Compound, Symmetry, Functional, Result
Er2HfS5, C2/m, Boltzmann equation in r2SCAN+rVV10, "share of the lattice thermal conductivity that is tunnelling between modes at 300 K by the Boltzmann equation in r2SCAN 6.00 %; ratio of the lattice thermal conductivity in r2SCAN with dispersion forces at 300 K in the best direction to that in the worst 2.3; lattice thermal conductivity in r2SCAN with dispersion forces at 300 K in the worst direction 2.01 W/(m K); mean width of the phonons, as a share of their frequency, in r2SCAN with dispersion forces at 300 K 2.0 %; mean lattice thermal conductivity at 300 K by the Boltzmann equation in r2SCAN 3.22 W/(m K)"
La2IrO6, P21/c, Boltzmann equation in r2SCAN, "share of the lattice thermal conductivity that is tunnelling between modes at 300 K by the Boltzmann equation in r2SCAN 7.18 %; mean width of the phonons, as a share of their frequency, at 300 K by the Boltzmann equation in r2SCAN 2.47 %"
Ga4SiO8, C2/m, Boltzmann equation in r2SCAN, "share of the lattice thermal conductivity that is tunnelling between modes at 300 K by the Boltzmann equation in r2SCAN 4.24 %; ratio of the best direction's lattice thermal conductivity to the worst's at 300 K by the Boltzmann equation in r2SCAN 2.18; lattice thermal conductivity in r2SCAN at 300 K in the worst direction 7.50 W/(m K); mean width of the phonons, as a share of their frequency, at 300 K by the Boltzmann equation in r2SCAN 2.37 %; mean lattice thermal conductivity at 300 K by the Boltzmann equation in r2SCAN 11.33 W/(m K)"